Simulation summary

Q: What does r²SCAN give for Na5SnP3 (#14) (absolute temperature 300 K)?
A: The cubic forces at classical thermal displacements percent of harmonic is 24, the four phonon percent of heat carrying phonons scattering is 19 and the tunnelling percent of conductivity is 41.